titanium substituted for nickel at the (111) twin boundary in MnP-structured NiSi, 1.14 nm² per solute atom
functional: DFT-r2SCAN
remark: not checked against measurements
solute binding energy at the most stable site relative to a substitutional site in bulk NiSi, negative if bound: -1.51 eV